Simulation summary

When HfTiRu₂ (No. 225) is calculated with DFT (r2SCAN), the density of states within about 0.2 eV of the Fermi energy is 0.190 states/eV per atom. We ran PET-OMAD-S (machine-learned potential) on TiNb₂MoN₄ (No. 25) and found that its Hill-averaged shear modulus GH is 168.4 GPa, its Hill-averaged Young's modulus is 425.1 GPa, its ν (Hill average) is 0.263, its longitudinal wave speed cL in a polycrystal is 8.069 km s⁻¹, its isotropic aggregate VS is 4.579 km s⁻¹ and its Debye temperature from elastic constants is 704.3 K. When Hf₂Ru (No. 123) is calculated with hybrid DFT (HSE06), the mean atomic volume is 18.7 Å³ per atom. When ZrVSi₂O₇ (No. 5) is calculated with DFT (PBEsol), the mean atomic volume is 11.5 Å³ per atom. We ran hybrid DFT (HSE06) on Al₂Ga₂P₂AsSb (No. 25) and found that its volumetric mass density is 4.073 g/cm^3, its average nearest-neighbor distance ⟨dNN⟩ is 2.434 Å, its lattice parameter a is 4.022 Å, its lattice parameter b is 8.057 Å, its length of lattice vector c is 5.687 Å and its average distance between Ga and its 4 nearest neighbours is 2.468 Å. When AgSbF₆ (silver(I) hexafluoroantimonate) (No. 148) (under 6 GPa) is calculated with DFT (PBEsol), the lowest zone-center optical phonon frequency (negative if imaginary) is 78.77 cm^-1, the relative permittivity εr (electronic contribution, averaged over directions) is 2.820 and the direction-averaged n(0) is 1.679. We ran HISS on Ba3CaZn4Ge4 (C2/m) and found that its density of states within about 0.4 eV of the Fermi energy is 0.135 states/eV per atom and its mixing energy relative to BaZnGe and CaZnGe in the P63/mmc structure is 16.15 meV/atom. We ran DFT (PBEsol) on Ta₃Al₂Si₄ (No. 5) and found that its bulk modulus K is 177 GPa. We ran HISS on ScCuAl₂ (No. 123) (remark: without LO-TO splitting) and found that its highest-frequency Γ mode without LO–TO splitting is 363 cm^-1. When Y₄Sn₂N (No. 139) (in the Y₄Ge₂N lattice) is calculated with r2SCAN-L, the theoretical E_gap is 0.00 eV. We ran DSH on Ra₂YBiO₆ (No. 12) and found that its theoretical E_gap is 4.94 eV. When IrIn₆ (No. 123) is calculated with DFT (LDA) (remark: doubtful), the density of states within about 0.2 eV of the Fermi energy is 0.495 states/eV per atom.